Relaxed structures from a DFT study of these cases:
- an N dangling bond (backed by two Si) with O in place of the N near the interface of Si3N4 on the polar faces of GaN
- an N dangling bond (backed by two Si) near the interface of Si3N4 on the polar faces of GaN

They can include metastable forms and reference structures, such as a clean host or a free molecule. Learned potentials proposed many of the starting structures, and made any amorphous part.

A periodic cell (Ga75H20N145OSi50, charge -2), relaxed in r2SCAN:
291
Lattice="11.4786 0 0 -0.4415 11.4701 0 -0.2932 -0.2245 23.9293" pbc="T T T"
H 7.182 10.275 0.031
N 10.145 1.21 0.455
N 9.132 4.34 0.73
N 6.96 1.93 0.837
N 6.096 4.955 0.778
N -0.096 6.484 0.838
N 10.503 9.575 0.835
N 4.294 11.053 0.786
N 1.665 0.388 0.872
N 3.821 2.697 0.858
N 0.732 3.537 0.857
N 3.011 5.752 0.935
N 5.23 8.048 0.901
N 2.117 8.797 0.86
N 8.264 7.319 0.976
N 7.392 10.373 1.018
Ga 8.712 2.455 1.248
Ga 0.388 1.656 1.341
Ga 9.214 10.937 1.296
Ga 3.36 0.87 1.437
Ga 5.664 3.147 1.418
Ga 4.716 6.232 1.423
Ga 1.698 6.976 1.413
Ga 10.094 7.788 1.444
Ga 0.804 10.133 1.39
Ga 6.504 0.234 1.46
Ga 2.54 4.048 1.482
Ga 10.886 4.774 1.522
Ga 7.816 5.518 1.484
Ga 3.868 9.301 1.473
Ga 6.966 8.587 1.559
N 0.335 1.706 3.346
N 8.766 2.467 3.292
N 9.195 10.908 3.303
N 6.507 0.163 3.419
N 3.455 0.918 3.405
N 5.63 3.233 3.388
N 2.542 3.964 3.436
N 10.93 4.756 3.447
N 7.847 5.515 3.414
N 4.791 6.289 3.403
N 1.662 7.054 3.411
N 10.063 7.821 3.398
N 3.877 9.333 3.409
N 0.787 10.088 3.381
N 6.97 8.585 3.474
Ga 1.66 0.418 3.974
Ga 10.07 1.205 3.989
Ga 6.988 1.964 3.959
Ga 3.878 2.701 4.03
Ga 0.781 3.459 4.033
Ga 9.17 4.22 4.023
Ga 6.074 5.001 4.032
Ga 2.999 5.773 3.989
Ga -0.087 6.553 4.039
Ga 8.31 7.305 4.042
Ga 2.094 8.83 4.03
Ga 10.502 9.624 3.993
Ga 7.436 10.398 4.005
Ga 5.198 8.059 4.056
Ga 4.316 11.123 4.05
N 6.987 1.963 5.94
N 1.671 0.434 5.963
N 10.075 1.201 5.965
N 3.885 2.717 5.988
N 0.796 3.479 5.99
N 9.184 4.248 5.974
N 6.092 5.009 5.978
N 3.004 5.777 5.963
N -0.089 6.555 5.994
N 8.314 7.321 5.985
N 5.205 8.075 5.997
N 2.111 8.854 5.984
N 10.508 9.63 5.957
N 7.436 10.392 5.965
N 4.323 11.136 6.001
Ga 6.539 0.186 6.595
Ga 3.427 0.942 6.619
Ga 0.363 1.702 6.631
Ga 8.742 2.463 6.596
Ga 5.654 3.219 6.596
Ga 2.563 3.998 6.61
Ga 10.96 4.76 6.6
Ga 7.857 5.53 6.58
Ga 4.763 6.279 6.602
Ga 1.693 7.06 6.593
Ga 10.082 7.857 6.604
Ga 6.98 8.607 6.58
Ga 3.875 9.35 6.612
Ga 0.791 10.131 6.621
Ga 9.196 10.892 6.614
N 8.746 2.481 8.548
N 5.654 3.224 8.55
N 7.864 5.553 8.515
N 1.708 7.073 8.537
N 6.984 8.618 8.524
N 6.535 0.183 8.56
N 3.433 0.953 8.577
N 0.376 1.713 8.604
N 2.568 4.004 8.569
N 10.982 4.774 8.554
N 4.777 6.275 8.551
N 10.097 7.893 8.555
N 3.883 9.345 8.551
N 0.805 10.136 8.593
N 9.201 10.899 8.575
Ga 9.193 4.288 9.128
Ga -0.065 6.589 9.134
Ga 8.323 7.344 9.119
Ga 5.223 8.07 9.137
Ga 10.075 1.215 9.199
Ga 6.981 1.967 9.189
Ga 3.886 2.735 9.222
Ga 0.824 3.5 9.245
Ga 6.114 5.004 9.163
Ga 3.003 5.787 9.201
Ga 2.124 8.845 9.213
Ga 7.432 10.389 9.188
Ga 4.307 11.13 9.174
Ga 1.695 0.43 9.282
Ga 10.534 9.669 9.282
N 9.195 4.341 11.047
N 8.343 7.372 11.029
N 10.057 1.244 11.134
N 6.136 4.979 11.112
N 3.003 5.797 11.143
N -0.062 6.632 11.051
N 5.246 8.041 11.067
N 4.273 11.092 11.107
N 6.989 1.961 11.153
N 3.89 2.75 11.174
N 0.827 3.525 11.241
N 2.147 8.827 11.161
N 7.428 10.395 11.153
N 1.706 0.426 11.252
N 10.548 9.741 11.307
Ga 6.472 0.156 11.709
Ga 8.769 2.568 11.694
Ga 10.959 4.866 11.65
Ga 7.868 5.621 11.715
Ga 4.793 6.251 11.706
Ga 10.09 7.895 11.724
Ga 6.999 8.585 11.692
Ga 3.932 9.281 11.738
Ga 5.66 3.212 11.779
Ga 1.674 7.051 11.805
Ga 3.476 0.955 11.868
Ga 0.346 1.71 11.852
Ga 2.604 4.049 11.932
Ga 9.127 11.003 11.874
Ga 0.929 10.099 11.992
H 3.702 1.096 13.433
H 0.199 1.534 13.387
N 6.125 0.021 13.54
N 8.948 2.973 13.537
N 10.801 5.211 13.573
N 8.086 5.781 13.624
N 5.02 6.113 13.596
N 10.003 7.825 13.617
N 6.999 8.286 13.573
N 1.41 7.145 13.72
N 4.078 8.7 13.708
N 2.963 4.289 13.796
N 9.058 0.015 13.902
N 5.59 3.141 13.86
N 1.572 9.838 13.899
H -0.01 4.548 14.006
H 6.563 3.399 14.069
Si 9.161 4.588 14.081
Si 8.409 7.423 14.144
H 4.282 9.633 14.1
Si 5.513 7.622 14.183
Si -0.207 6.846 14.255
Si 4.567 4.66 14.361
Si 2.398 8.36 14.449
H 0.464 2.694 14.464
H 9.357 10.995 14.473
Si 5.641 1.35 14.586
Si 7 11.19 14.591
Si 8.864 1.737 14.697
N 0.561 3.447 15.147
Si 0.879 10.648 15.172
N 7.292 1.386 15.265
Si 2.19 3.931 15.275
N 1.527 0.853 15.445
N 10.666 10.68 15.626
N 9.217 4.351 15.748
N 8.482 7.835 15.846
N 4.688 0.506 15.879
N 10.119 1.875 15.877
N 3.366 2.758 15.851
N 5.73 7.653 15.881
N 6.668 10.191 15.898
N -0.37 6.786 15.991
N 4.732 4.833 16.085
N 2.844 8.077 16.112
Si 10.63 3.491 16.188
Si -0.094 0.83 16.253
Si 3.015 1.194 16.27
H 9.038 5.138 16.359
N 1.993 5.284 16.392
Si 7.069 8.596 16.437
N 1.302 10.074 16.765
Si 9.827 7.581 16.887
Si 4.409 7.938 16.875
Si 5.347 10.912 16.876
Si 4.55 3.341 16.981
H 6.476 2.108 17.092
Si 0.539 5.781 17.148
Si 3.479 5.395 17.222
Si -0.334 10.218 17.267
Si 2.596 9.305 17.436
N 4.328 9.625 17.378
N -0.366 4.237 17.618
N 5.719 2.387 17.717
N -0.127 0.346 17.94
N 2.595 1.357 17.922
H 6.889 6.045 17.876
N 10.3 8.929 17.874
N 6.862 0.153 18.149
N 9.463 6.452 18.112
N 4.111 6.711 18.087
N 7.102 8.785 18.142
N 3.52 3.996 18.205
H 2.152 0.584 18.402
N 0.669 6.81 18.544
H 8.757 2.179 18.835
Si 8.004 6 18.84
Si 7.376 10.393 18.863
Si 2.708 2.723 18.975
N 9.731 2.226 19.117
Si 10.134 3.911 19.089
N 2.299 8.989 19.069
Si 5.877 1.288 19.16
Si 10.424 0.671 19.404
N 8.412 4.433 19.39
Si 10.664 6.556 19.386
N 8.976 10.695 19.442
Si 10.101 9.292 19.591
Si 1.837 7.443 19.704
Si 6.559 8.135 19.727
Si 4.326 6.278 19.841
N 5.028 -0.079 19.939
N 1.378 3.071 20.036
N 3.9 2.202 20.08
N 11.006 5.03 20.081
N 5.454 4.882 20.18
N 2.597 5.919 20.217
N -0.042 10.053 20.238
N 7.582 6.9 20.262
N 4.954 7.919 20.273
N 6.687 9.766 20.317
N 6.444 2.464 20.37
N 10.03 7.778 20.376
Si 7.138 4.032 20.459
N 2.138 0.255 20.586
Si 1.685 9.812 20.579
Si 1.178 4.743 20.691
Si 3.773 0.606 20.837
Si 4.918 3.324 20.759
Si 4.849 9.766 20.806
H -0.356 10.795 20.863
Si 1.177 1.58 21.092
O 1.44 8.17 21.107
N 11.01 0.965 21.151
Si 8.785 7.381 21.522
N 3.257 9.979 21.63
Si 7.324 10.114 21.918
N 8.397 0.315 22.119
N 7.333 4.253 22.207
N 8.266 8.777 22.327
H 7.574 0.861 22.393
N 4.494 3.633 22.406
N 0.753 4.941 22.38
N 5.612 10.175 22.426
N 4.114 0.95 22.505
Si 9.829 1.283 22.483
N 10.114 3.054 22.544
N 9.446 6.001 22.467
N 1.679 2.331 22.579
H 5.489 6.108 22.588
Si 8.94 4.387 22.876
Si 5.771 4.702 22.948
Si -0.262 6.469 22.89
Si 0.383 3.432 23.045
Si 4.107 10.831 22.956
Si 3.42 2.397 23.055
H 10.176 9.257 23.742
H 4.98 7.867 23.81
H 1.808 8.522 23.764
H 7.974 7.202 23.888

A periodic cell (Ga75H20N145OSi50, charge -1, net moment 1 μB), relaxed in r2SCAN:
291
Lattice="11.4786 0 0 -0.4415 11.4701 0 -0.2932 -0.2245 23.9293" pbc="T T T"
H 7.184 10.292 0.028
N 10.151 1.219 0.454
N 9.14 4.356 0.724
N 6.969 1.939 0.824
N 6.101 4.962 0.77
N -0.067 6.531 0.752
N 2.124 8.811 0.836
N 10.511 9.591 0.808
N 4.297 11.063 0.789
N 1.671 0.405 0.854
N 3.826 2.703 0.852
N 0.741 3.555 0.851
N 3.02 5.759 0.901
N 5.234 8.057 0.895
N 8.268 7.33 0.958
N 7.398 10.383 1.015
Ga 0.392 1.664 1.349
Ga 8.715 2.46 1.261
Ga 9.216 10.951 1.303
Ga 3.365 0.879 1.44
Ga 5.671 3.153 1.416
Ga 4.723 6.241 1.417
Ga 1.736 6.994 1.413
Ga 10.084 7.818 1.43
Ga 0.813 10.154 1.381
Ga 6.509 0.246 1.461
Ga 2.558 4.059 1.48
Ga 10.896 4.791 1.503
Ga 7.813 5.531 1.479
Ga 3.879 9.313 1.478
Ga 6.966 8.599 1.559
N 0.34 1.72 3.341
N 8.774 2.479 3.288
N 9.201 10.918 3.298
N 6.513 0.175 3.415
N 3.458 0.928 3.402
N 5.636 3.243 3.381
N 2.548 3.979 3.426
N 10.937 4.786 3.412
N 7.852 5.527 3.402
N 4.793 6.298 3.393
N 1.667 7.066 3.39
N 10.072 7.83 3.372
N 3.882 9.342 3.407
N 0.793 10.1 3.366
N 6.976 8.595 3.469
Ga 1.665 0.43 3.979
Ga 10.076 1.215 3.992
Ga 6.992 1.974 3.964
Ga 3.883 2.711 4.031
Ga 0.787 3.476 4.025
Ga 9.176 4.237 4.014
Ga 6.077 5.011 4.03
Ga 3.005 5.784 3.994
Ga -0.08 6.573 4.041
Ga 8.316 7.315 4.039
Ga 2.099 8.844 4.029
Ga 10.51 9.636 3.99
Ga 7.44 10.409 4.007
Ga 5.203 8.067 4.057
Ga 4.322 11.135 4.052
N 6.991 1.972 5.938
N 10.513 9.637 5.948
N 1.674 0.442 5.959
N 10.079 1.209 5.961
N 3.888 2.727 5.983
N 0.797 3.491 5.976
N 9.192 4.258 5.96
N 6.097 5.018 5.972
N 3.007 5.788 5.958
N -0.084 6.566 5.985
N 8.321 7.329 5.976
N 5.209 8.082 5.993
N 2.114 8.862 5.978
N 7.44 10.4 5.962
N 4.327 11.144 5.999
Ga 6.544 0.194 6.598
Ga 3.431 0.95 6.621
Ga 0.367 1.712 6.63
Ga 8.747 2.473 6.595
Ga 5.658 3.228 6.597
Ga 2.565 4.007 6.609
Ga 10.964 4.77 6.602
Ga 7.864 5.539 6.577
Ga 4.768 6.287 6.605
Ga 1.698 7.071 6.598
Ga 10.086 7.866 6.607
Ga 6.985 8.614 6.581
Ga 3.879 9.358 6.613
Ga 0.795 10.139 6.623
Ga 9.201 10.9 6.615
N 8.75 2.488 8.544
N 5.657 3.229 8.547
N 7.868 5.558 8.51
N 4.78 6.281 8.549
N 1.71 7.079 8.537
N 6.987 8.622 8.522
N 3.885 9.35 8.549
N 6.538 0.187 8.559
N 3.436 0.959 8.575
N 0.38 1.719 8.6
N 2.57 4.01 8.565
N 10.984 4.781 8.551
N 10.1 7.898 8.553
N 0.808 10.141 8.592
N 9.205 10.903 8.572
Ga 9.196 4.294 9.131
Ga -0.062 6.594 9.138
Ga 8.326 7.348 9.121
Ga 5.226 8.075 9.14
Ga 10.078 1.221 9.199
Ga 6.984 1.972 9.19
Ga 3.889 2.741 9.222
Ga 0.827 3.506 9.247
Ga 6.118 5.009 9.163
Ga 3.006 5.792 9.202
Ga 2.127 8.851 9.218
Ga 7.436 10.392 9.189
Ga 4.31 11.135 9.175
Ga 1.698 0.435 9.284
Ga 10.537 9.674 9.285
N 9.196 4.342 11.049
N 8.344 7.374 11.032
N 10.06 1.245 11.133
N 6.138 4.981 11.111
N 3.004 5.799 11.144
N -0.06 6.634 11.054
N 5.247 8.044 11.07
N 4.275 11.094 11.107
N 6.991 1.962 11.153
N 3.893 2.753 11.172
N 0.828 3.527 11.24
N 2.148 8.83 11.166
N 7.43 10.395 11.153
N 1.711 0.428 11.256
N 10.551 9.743 11.309
Ga 6.474 0.156 11.709
Ga 8.772 2.568 11.696
Ga 10.96 4.868 11.653
Ga 7.869 5.622 11.717
Ga 4.795 6.252 11.707
Ga 10.091 7.898 11.728
Ga 7.001 8.587 11.696
Ga 3.934 9.283 11.743
Ga 5.663 3.214 11.778
Ga 1.676 7.052 11.809
Ga 3.481 0.959 11.867
Ga 0.348 1.712 11.853
Ga 2.605 4.051 11.931
Ga 9.128 11.004 11.873
Ga 0.93 10.102 11.998
H 3.727 1.104 13.436
H 0.2 1.531 13.388
N 6.122 0.009 13.54
N 8.949 2.967 13.542
N 10.8 5.208 13.577
N 8.086 5.779 13.627
N 5.019 6.108 13.598
N 10.004 7.824 13.622
N 6.997 8.285 13.58
N 1.41 7.139 13.726
N 4.075 8.695 13.717
N 2.963 4.281 13.798
N 9.054 0.009 13.908
N 5.588 3.136 13.86
N 1.568 9.832 13.914
H -0.01 4.545 14.006
H 6.561 3.39 14.073
Si 9.16 4.584 14.082
Si 8.409 7.42 14.146
H 4.281 9.629 14.107
Si 5.51 7.617 14.185
Si -0.207 6.844 14.257
Si 4.567 4.653 14.359
H 0.458 2.684 14.464
Si 2.396 8.355 14.457
H 9.35 10.986 14.475
Si 5.629 1.339 14.58
Si 6.994 11.182 14.595
Si 8.856 1.73 14.701
N 0.558 3.435 15.15
Si 0.875 10.634 15.191
N 7.282 1.379 15.267
Si 2.187 3.919 15.272
N 1.517 0.84 15.46
N 10.661 10.665 15.647
N 9.216 4.346 15.75
N 4.681 0.49 15.883
N 10.111 1.864 15.89
N 3.363 2.746 15.854
N 5.724 7.646 15.888
N 8.482 7.835 15.852
N 6.657 10.184 15.904
N -0.371 6.786 15.999
N 4.731 4.823 16.086
N 2.837 8.071 16.127
Si 10.627 3.483 16.186
Si -0.101 0.818 16.265
Si 3.011 1.182 16.272
H 9.041 5.136 16.357
N 1.989 5.272 16.393
Si 7.063 8.59 16.436
N 1.299 10.064 16.792
Si 9.826 7.582 16.891
Si 4.403 7.932 16.879
Si 5.336 10.899 16.88
Si 4.549 3.33 16.981
H 6.463 2.085 17.089
Si 0.536 5.773 17.144
Si 3.478 5.385 17.216
Si -0.339 10.208 17.283
N 4.32 9.613 17.407
Si 2.588 9.289 17.467
N -0.374 4.23 17.62
N 5.714 2.371 17.721
N 2.593 1.345 17.926
H 6.877 6.041 17.869
N 10.303 8.918 17.904
N -0.135 0.334 17.961
N 9.456 6.451 18.117
N 4.102 6.7 18.091
N 7.1 8.775 18.145
N 6.862 0.139 18.157
N 3.52 3.989 18.207
H 2.144 0.573 18.403
N 0.666 6.791 18.554
H 8.769 2.167 18.735
Si 7.994 5.994 18.829
Si 7.376 10.379 18.869
Si 2.704 2.715 18.965
N 9.707 2.218 19.123
Si 10.122 3.901 19.081
N 2.281 8.968 19.109
Si 5.884 1.271 19.16
Si 10.404 0.67 19.407
N 8.405 4.43 19.383
Si 10.656 6.543 19.381
N 8.974 10.681 19.464
Si 10.107 9.285 19.619
Si 1.821 7.419 19.725
Si 6.542 8.13 19.72
Si 4.324 6.264 19.833
N 5.016 -0.089 19.95
N 1.366 3.062 20.024
N 3.878 2.207 20.093
N 10.996 5.016 20.085
N 5.455 4.875 20.177
N 2.59 5.894 20.223
N 7.573 6.895 20.255
N 4.944 7.906 20.278
N 6.677 9.755 20.32
N -0.052 10.023 20.322
N 6.434 2.454 20.373
Si 7.132 4.019 20.445
N 10.045 7.755 20.402
N 2.133 0.243 20.594
Si 1.182 4.729 20.647
Si 1.676 9.789 20.622
Si 3.764 0.616 20.831
Si 4.913 3.319 20.755
Si 4.833 9.753 20.813
H -0.358 10.819 20.878
N 11.003 0.968 21.148
Si 1.173 1.572 21.083
O 1.402 8.111 21.148
Si 8.757 7.383 21.494
N 3.241 9.942 21.659
Si 7.313 10.105 21.918
N 8.394 0.302 22.133
N 7.337 4.255 22.197
N 8.263 8.765 22.327
H 7.578 0.84 22.442
N 4.497 3.632 22.404
N 0.747 4.941 22.371
N 9.452 5.99 22.448
N 5.604 10.166 22.429
N 4.106 0.942 22.502
Si 9.828 1.269 22.487
N 10.122 3.051 22.542
N 1.679 2.342 22.565
H 5.495 6.111 22.576
Si 8.926 4.356 22.875
Si 5.769 4.705 22.941
Si -0.326 6.263 22.881
Si 0.384 3.409 23.047
Si 4.1 10.826 22.96
Si 3.427 2.396 23.053
H 1.871 8.566 23.741
H 10.144 9.31 23.716
H 4.983 7.883 23.804
H 7.957 7.238 23.873

A periodic cell (Ga75H20N145OSi50), relaxed in r2SCAN:
291
Lattice="11.4786 0 0 -0.4415 11.4701 0 -0.2932 -0.2245 23.9293" pbc="T T T"
H 7.249 10.318 0.022
N 10.163 1.24 0.445
N 0.049 6.663 0.495
N 9.19 4.416 0.681
N 1.691 0.443 0.841
N 6.999 1.974 0.796
N 3.843 2.719 0.839
N 0.766 3.576 0.835
N 6.136 4.987 0.761
N 2.176 8.872 0.826
N 10.546 9.651 0.775
N 4.308 11.098 0.787
N 3.064 5.785 0.855
N 8.31 7.365 0.918
N 5.27 8.086 0.891
N 7.422 10.413 1.011
Ga 8.744 2.507 1.251
Ga 1.791 7.041 1.348
Ga 10.143 7.854 1.327
Ga 9.237 10.981 1.314
Ga 6.534 0.282 1.448
Ga 0.406 1.687 1.36
Ga 5.696 3.178 1.407
Ga 10.959 4.894 1.402
Ga 4.758 6.269 1.41
Ga 0.846 10.194 1.386
Ga 3.377 0.908 1.458
Ga 2.589 4.095 1.459
Ga 7.85 5.571 1.453
Ga 3.925 9.346 1.496
Ga 7.005 8.623 1.555
N 0.359 1.75 3.336
N 8.801 2.513 3.267
N 10.973 4.845 3.325
N 1.697 7.098 3.337
N 10.112 7.855 3.295
N 9.225 10.945 3.295
N 6.537 0.204 3.401
N 3.478 0.955 3.406
N 5.658 3.267 3.366
N 2.575 4.011 3.402
N 7.879 5.557 3.374
N 4.819 6.324 3.38
N 3.915 9.37 3.413
N 0.819 10.131 3.359
N 7.007 8.62 3.459
Ga 1.685 0.458 3.987
Ga 10.095 1.244 3.99
Ga 7.017 2.004 3.958
Ga 3.904 2.742 4.026
Ga 0.806 3.519 3.991
Ga 9.216 4.277 3.974
Ga 6.106 5.037 4.016
Ga 3.027 5.815 3.977
Ga -0.047 6.612 4.007
Ga 8.358 7.343 4.009
Ga 2.125 8.868 4.017
Ga 10.535 9.653 3.97
Ga 7.46 10.434 4.004
Ga 5.235 8.089 4.055
Ga 4.348 11.165 4.056
N 7.01 1.993 5.929
N 0.811 3.517 5.948
N 9.219 4.28 5.927
N 3.024 5.811 5.942
N 10.531 9.652 5.931
N 1.69 0.462 5.96
N 10.096 1.228 5.953
N 3.904 2.749 5.976
N 6.118 5.038 5.958
N -0.063 6.589 5.955
N 8.348 7.349 5.951
N 5.23 8.1 5.989
N 2.133 8.88 5.966
N 7.457 10.419 5.956
N 4.346 11.165 5.999
Ga 6.563 0.213 6.598
Ga 3.448 0.971 6.62
Ga 0.382 1.737 6.621
Ga 8.766 2.498 6.583
Ga 5.676 3.249 6.59
Ga 2.579 4.03 6.597
Ga 10.983 4.795 6.587
Ga 7.888 5.558 6.56
Ga 4.786 6.304 6.597
Ga 1.715 7.091 6.591
Ga 10.106 7.882 6.598
Ga 7.008 8.629 6.574
Ga 3.897 9.375 6.61
Ga 0.811 10.155 6.618
Ga 9.219 10.916 6.607
N 8.761 2.5 8.536
N 5.669 3.24 8.542
N 10.994 4.794 8.539
N 7.882 5.568 8.497
N 4.79 6.291 8.544
N 1.719 7.092 8.534
N 10.111 7.907 8.548
N 6.999 8.629 8.518
N 3.894 9.359 8.55
N 6.55 0.197 8.559
N 3.447 0.97 8.576
N 0.391 1.731 8.595
N 2.579 4.022 8.556
N 0.819 10.151 8.59
N 9.217 10.912 8.568
Ga 9.207 4.304 9.127
Ga -0.052 6.604 9.138
Ga 8.337 7.357 9.12
Ga 5.236 8.085 9.14
Ga 10.088 1.23 9.194
Ga 6.995 1.982 9.187
Ga 3.899 2.754 9.216
Ga 0.835 3.517 9.24
Ga 6.131 5.02 9.155
Ga 3.015 5.803 9.198
Ga 2.135 8.862 9.223
Ga 7.446 10.399 9.187
Ga 4.32 11.144 9.175
Ga 1.709 0.445 9.283
Ga 10.548 9.682 9.283
N 8.347 7.377 11.035
N 10.065 1.242 11.135
N 9.2 4.34 11.051
N 6.143 4.986 11.107
N 3.006 5.802 11.145
N -0.058 6.635 11.058
N 5.247 8.047 11.076
N 4.278 11.094 11.111
N 6.994 1.961 11.156
N 3.897 2.758 11.171
N 0.829 3.528 11.238
N 2.146 8.833 11.181
N 7.431 10.394 11.155
N 1.719 0.428 11.266
N 10.556 9.743 11.318
Ga 6.477 0.155 11.715
Ga 8.775 2.564 11.698
Ga 10.962 4.868 11.654
Ga 7.873 5.623 11.716
Ga 4.798 6.251 11.705
Ga 10.094 7.897 11.733
Ga 7 8.587 11.703
Ga 5.67 3.218 11.775
Ga 1.676 7.051 11.818
Ga 3.933 9.283 11.752
Ga 3.491 0.965 11.863
Ga 0.352 1.712 11.853
Ga 2.604 4.052 11.925
Ga 9.128 10.999 11.868
Ga 0.93 10.104 12.014
H 3.767 1.116 13.445
H 0.21 1.518 13.39
N 6.101 -0.015 13.546
N 8.947 2.944 13.551
N 10.794 5.195 13.587
N 8.083 5.772 13.633
N 5.012 6.096 13.602
N 9.998 7.815 13.631
N 6.983 8.277 13.593
N 1.402 7.119 13.741
N 4.058 8.674 13.745
N 2.95 4.266 13.8
N 9.025 -0.017 13.934
N 5.578 3.127 13.865
H -0.014 4.529 14.004
N 1.564 9.806 13.967
H 6.55 3.374 14.089
Si 9.15 4.567 14.082
H 4.263 9.611 14.127
Si 8.402 7.415 14.15
Si 5.495 7.604 14.195
Si -0.218 6.83 14.268
Si 4.556 4.64 14.356
H 0.446 2.647 14.452
Si 2.383 8.327 14.485
H 9.322 10.955 14.483
Si 5.593 1.316 14.574
Si 6.957 11.162 14.619
Si 8.833 1.704 14.711
N 0.549 3.388 15.151
N 7.253 1.363 15.277
Si 2.173 3.893 15.268
Si 0.89 10.581 15.265
N 1.514 0.789 15.513
N 9.203 4.317 15.748
N 10.666 10.625 15.691
N 3.363 2.723 15.85
N 4.652 0.442 15.905
N 10.094 1.822 15.911
N 5.692 7.639 15.907
N 8.47 7.855 15.857
N 6.585 10.163 15.93
N -0.388 6.779 16.019
N 4.707 4.817 16.088
Si 10.611 3.445 16.173
N 2.802 8.029 16.174
Si -0.109 0.787 16.29
Si 3.016 1.16 16.283
H 9.044 5.104 16.363
N 1.95 5.241 16.4
Si 7.037 8.578 16.445
Si 9.804 7.578 16.902
Si 4.373 7.916 16.902
N 1.287 10.012 16.911
Si 5.268 10.85 16.924
Si 4.535 3.325 16.982
H 6.42 2.044 17.069
Si 3.447 5.38 17.203
Si 0.496 5.735 17.154
Si -0.367 10.182 17.315
N 4.244 9.562 17.541
N 11.07 4.192 17.615
Si 2.506 9.147 17.619
N 5.691 2.343 17.723
H 6.8 6.027 17.838
N 2.594 1.334 17.933
N -0.148 0.303 18.012
N 10.305 8.898 17.957
N 9.386 6.418 18.081
N 4.066 6.684 18.1
N 6.854 0.105 18.18
N 3.494 3.987 18.199
N 7.085 8.755 18.156
H 2.054 0.591 18.35
N 0.592 6.725 18.597
H 8.743 2.115 18.65
Si 7.917 5.975 18.793
Si 2.67 2.715 18.938
Si 7.377 10.345 18.888
N 9.638 2.183 19.128
Si 10.059 3.863 19.054
Si 5.912 1.257 19.157
N 8.353 4.41 19.335
Si 10.362 0.663 19.431
Si 10.547 6.486 19.366
N 2.093 8.823 19.36
N 8.983 10.648 19.518
Si 6.502 8.114 19.722
Si 10.128 9.27 19.673
Si 4.277 6.267 19.824
Si 1.581 7.244 19.944
N 4.972 -0.083 19.96
N 1.298 3.012 19.967
N 3.811 2.286 20.124
N 10.925 4.956 20.076
N 5.429 4.889 20.167
N 7.499 6.85 20.245
N 2.57 5.856 20.272
N 9.915 7.739 20.329
N 4.894 7.911 20.275
N 6.637 9.742 20.322
N 6.399 2.459 20.373
Si 7.116 4.023 20.438
N 2.141 0.299 20.522
Si 1.126 4.638 20.613
N -0.03 9.872 20.619
Si 1.698 10.038 20.614
Si 3.772 0.727 20.8
Si 4.895 3.355 20.756
Si 4.777 9.72 20.812
N 10.987 0.928 21.144
Si 1.13 1.583 21.06
H -0.393 10.678 21.139
O 0.695 7.227 21.472
Si 8.697 7.364 21.467
N 3.131 9.849 21.698
Si 7.26 10.083 21.919
N 8.364 0.275 22.154
N 7.367 4.297 22.174
N 0.772 4.823 22.32
N 9.554 6.018 22.345
N 8.201 8.733 22.32
N 4.519 3.629 22.415
N 5.529 10.135 22.411
H 7.564 0.813 22.51
N 4.077 0.929 22.476
Si 9.804 1.253 22.502
N 1.677 2.296 22.54
N 10.122 3.029 22.521
H 5.495 6.116 22.558
Si -0.163 6.243 22.594
Si 8.974 4.391 22.833
Si 5.789 4.72 22.94
Si 3.43 2.399 23.047
Si 0.381 3.348 23.044
Si 4.051 10.818 22.966
H 1.95 8.673 23.735
H 10.198 9.413 23.681
H 7.955 7.301 23.837
H 5.014 7.92 23.801
